{"compound": "C-site N complexed with H in the vicinity of the interface between SiO2 and basal-plane 4H-SiC", "system": "distance from interface 1 3.9 Å, within 4H-SiC, (0001) Si-face in contact with SiO2", "method": "DFT-r2SCAN", "remark": "one site in one model; a metastable level in HSE06; the passivant doesn't stay bonded at the defect; its depth differs with its charge; the same calculation in HSE06 missed its lab check", "+2/+1 trap level above the valence band edge of 4H-SiC [eV]": 1.26}